Simulation summary

clean Si(001)-(2×1) apart from the reaction site, reaction Si2H5* → SiH2* + SiH3* (decomposition of an adsorbed fragment; the group's SiH3 moves to a surface Si atom that is three or more bonds from its site, and its Si atom bonds to a surface Si atom that is two bonds from its site) at the two atoms of one dimer (Si-Si2H5 and Si-H), 2.36 nm² cell
functional: r2SCAN+rVV10
remark: other bonds change too
Si-Si distance at the transition state (a bond that the reaction forms, shorter of two): 2.52 Å
Si-Si distance at the transition state (a bond that the reaction forms, longer of two): 2.58 Å
Si-Si distance at the transition state (a bond that the reaction breaks): 3.06 Å
lower bound on the transition state's imaginary frequency: 141 cm-1

otherwise H-covered Si(001)-2×1, reaction SiHCl3(g) → SiCl3* + H* (dissociative adsorption; SiCl3 goes to the Si atom and H to the Ge atom) at the two atoms of one dimer (bare Si and bare Ge), 2.36 nm² cell
functional: r2SCAN+rVV10
Si-Si distance at the transition state (a bond that the reaction forms): 2.97 Å
H-Ge distance at the transition state (a bond that the reaction forms): 1.81 Å
Si-H distance at the transition state (a bond that the reaction breaks): 1.57 Å
lower bound on the transition state's imaginary frequency: 123 cm-1